When substitutional C on the Si site near the Al2O3/4H-SiC(0001) interface (Al2O3/4H-SiC(0001) (Si-face), interface 1, depth 1.0 Å in the 4H-SiC, coordinated by 3 C + 1 O) is calculated with DFT-HSE06 (remark: one site in one model; a metastable level; includes a wider rearrangement of the stack; not converged with the cell's size; an unsure charge correction; this method missed its lab check; includes rebonding), the mass-weighted atomic displacement on charge capture or emission, ΔQ (-1/-2) is 16.5 amu^½ Å.
When the etch step CF3(g) → CF3 (on the site's neighbour Si), with none of the surface's bonds parted (the first reaction of CF3• near the Si-Si back bond of (*Si)2(*SiF)SiF) on Si(100)-(2×1), with one F on each dimer atom (1.18 nm² cell) is calculated with RPBE//r2SCAN+rVV10 (remark: not checked against measurements), the initial-state adsorption energy E_ad (negative for binding) is 0.22 eV and the reaction energy from separated reactants to product is 0.71 eV.
When a Si atom (bonded to 2 O at 1.62 to 1.79 Å and 2 C at 1.82 to 1.83 Å; 1.7 Å from the defect's centre; 0.8 Å into the 4H-SiC from the interface) at a C vacancy (charge +2; 0.8 Å into the 4H-SiC from the interface) in a stack of SiO2 layer on the 4H-SiC(11-20) surface is calculated with HSE06 ΔSCF (remark: atoms' shifts narrowly missed their lab check; one small model of the interface; atoms move off their sites; the frozen core made Si's shifts 12% too large in test molecules), the ΔE_B(Si 2p) relative to the mean E_B inside the 4H-SiC without the defect is 2.67 eV.
When an O atom (neighbours Zn at 1.97 Å (which has 4 O), Zn at 2.03 Å (4 O), In at 2.11 Å (5 O), In at 2.31 Å (6 O); 2.23 Å from the defect) at an O vacancy (charge +2; the missing O was bonded to 2 In and 2 Zn; nearest metals Zn at 1.7 Å, In at 2.2 Å, In at 2.3 Å, Zn at 2.9 Å and Zn at 3.2 Å) in amorphous In-Zn mixed oxide with a molar In-to-Zn ratio of 1:2 is calculated with LAK ΔSCF on r2SCAN geometries (remark: not checked against measurements; a learned potential made the glass; without the cell's charged background, about 0.2 eV higher per unit of positive charge), the ΔE_B(O 1s) with respect to the pristine-film O average is 0.66 eV.
When a surface Cu atom (bonded to O; 2.8 Å below the adsorbate-free surface's top heavy atom; one of 4 alike) beside reacted AlMe2Cl (split into CH3AlCl (on Cu and O) and CH3O (with O from the slab, with no bond to the surface)) on bare Cu2O(111) (coverage 0.81 per nm²) is calculated with HSE06 ΔSCF on r2SCAN+rVV10 geometries (remark: its lab check passed, but had no case like this; another termination may be more stable; the surface is metastable, as it has a lower form; its calibration, in a metal, may not carry over; other products may be lower; less sure for a transition metal in a compound), the Cu 2p3/2 binding energy (referenced to the vacuum level of the adsorbate-free surface, calibrated to one measured line) is 937.68 eV.
When diffusion of subsurface O toward the Pd(111) surface (adsorbate density 5.0 O nm⁻² (3/cell), subsurface-to-surface path of the weakest-bound atom between its lowest-energy sites, initial depth up to 2.15 Å, remaining adsorbates on the surface) is calculated with rev-vdW-DF2 + harmonic transition-state theory (remark: not checked against measurements), the log₁₀(k/s⁻¹) at 200 °C is 11.5, the log₁₀(k/s⁻¹) at 300 °C is 11.7 and the log₁₀(k/s⁻¹) at 400 °C is 11.9.
When Sc on Hf's site next to Y on Zr's site in HfZrO4 (Pc) (polar orthorhombic phase, Hf and Zr in alternate (001) planes, charge -1, spin 1/2, about C1 symmetry, nucleus: Zr with 7 O at 1.99 to 2.27 Å, 3.13 Å from the atom with the most spin) is calculated with r2SCAN on HSE06 geometries (remark: this charge is never the stable one; the isotropic part is numerically unsure by about 3 MHz; the isotropic part lacks core polarization; in a test radical the isotropic part was over 25% off the all-electron value), the ⁹¹Zr isotropic hyperfine coupling constant is 2.06 MHz.
When Zn on Al's site next to a vacancy of N in wurtzite AlN (P63mc) (net spin 1 μB at charge -1 and 0 μB at charge -2) is calculated with DFT-HSE06, the mass-weighted structural difference ΔQ = (Σ m_i ΔR_i²)^½ between charge states -1 and -2 is 1.69 amu^½ Å and the maximum atomic displacement between charge states -1 and -2 is 0.14 Å.
When the aqueous cleavage of the Si-C bond of Si(OH)2F-CH2SiH3 (a cluster model of SiC or SiCO) by HF with H3O⁺ (1 M pre-complexed etchant, +3 explicit H2O, associative route) is calculated with ωB97M-V/SMD//B3LYP-D4 (remark: this method missed its lab check), the electronic energy ΔE of the prereaction complex referenced to the free reactants is -37.2 kJ/mol, the electronic energy of TS1 (Si–F bond formation and H transfer) relative to the separated reactants is -11.4 kJ/mol, the adduct-intermediate electronic energy measured from the reactants at infinite separation is -40.0 kJ/mol, the electronic energy of TS2 (Si-C bond cleavage and H transfer) relative to the separated reactants is 76.5 kJ/mol and the product complex (PC) electronic energy relative to infinitely separated reactants is -137.6 kJ/mol.
When Ni_i in zinc blende AlP (F-43m, No. 216) (charge state q = 0) is calculated with PBEsol (partly with r2SCAN force constants) + T-matrix and Boltzmann transport (remark: the same calculation in r2SCAN missed its lab check), the number density of defects degrading the 300 K lattice thermal conductivity by 10% is 5.2e+18 per cm³ and the number density of defects degrading the 300 K lattice thermal conductivity by 50% is 1.2e+20 per cm³.
When an O atom (bonded to 3 In and 1 Zn; 3.01 Å from the defect) at an O vacancy (charge +2; the missing O was bonded to 2 In and 2 Zn; nearest metals In at 2.1 Å, Zn at 2.2 Å, In at 2.6 Å, Zn at 2.8 Å and In at 3.4 Å) in amorphous 5:1:3 indium-gallium-zinc oxide is calculated with DFT-r2SCAN (remark: not checked against measurements; a learned potential made the glass; without the cell's charged background, about 0.2 eV higher per unit of positive charge; with the core hole its sign may differ), the O 1s binding energy shift in the initial-state approximation, relative to the O mean in the pristine film is 0.57 eV and the O 1s binding energy shift in the initial-state approximation, relative to the same atom without the defect is 0.20 eV.
We ran HSE06 ΔSCF on r2SCAN+rVV10 geometries on a Hf atom (bonded to 4 I, and to 2 F of the surface) of intact adsorbed HfI4 on fluorinated monoclinic HfO2(-111) surface (18.3 F/nm²) (coverage = 0.76/nm2) (remark: not checked against measurements; the surface is metastable, as it has a lower form; at best metastable, as a reacted form is lower; a bond of the surface opens; less sure for a transition metal in a compound) and found that its ΔE_B(Hf 4f7/2) relative to Hf bound to 4 I in HfI4(g) is -0.24 eV.
When the reaction SbH3(g) → SbH2* + H* (dissociative adsorption) at the two atoms of one dimer (bare As and bare As) on clean GaAs(001)-c(4×4)β (the dimer is the middle one of its block, 1.28 nm² cell) is calculated with rev-vdW-DF2//r2SCAN+rVV10 (remark: r2SCAN+rVV10 missed its lab check on barriers; other bonds change too), the E_a,rev is 0.31 eV.
We ran optB88-vdW//rev-vdW-DF2 on the reaction HCOOH* → COOH* + H* on Ir(211) precovered with 1.8 CH2CHCH2 per nm² (1.09 nm² cell) (remark: not checked against measurements) and found that its reaction energy with each species adsorbed separately is -0.89 eV.
We ran RPBE ΔSCF on r2SCAN+rVV10 geometries on a surface Cu atom (bonded to 11 Cu, and to Al of the adsorbate; 2.0 Å below the adsorbate-free surface's top heavy atom; one of 3 alike) beside the adsorbed product of the step AlMe* → Al* + Me* (earlier: AlMe3 monomer dissociates at its bond to Me, then the fragment gives Me to the face) on adsorbate-free Cu(111) (coverage = 1.14/nm2) (remark: its lab check passed, but had no case like this; the product may have lower forms) and found that its BE(Cu 2p3/2) relative to the Fermi edge with single-line experimental calibration is 932.91 eV and its Cu 2p3/2 BE shift from the substrate signal is 0.10 eV.
When gaseous Ru(O)H (name: hydridooxoruthenium) is calculated with G0W0@ωB97X-D3(BJ)//ωB97X-D3(BJ) (remark: not checked against measurements), the ionization energy of occupied level 7, counted from the highest, degenerate levels grouped is 11.9 eV, the ionization energy of occupied level 8, counted from the highest, degenerate levels grouped is 12.3 eV, the ionization energy of occupied level 9, counted from the highest, degenerate levels grouped is 12.4 eV, the ionization energy of occupied level 10, counted from the highest, degenerate levels grouped is 13.2 eV, the ionization energy of occupied level 11, counted from the highest, degenerate levels grouped is 14.0 eV and the ionization energy of occupied level 12, counted from the highest, degenerate levels grouped is 27.1 eV.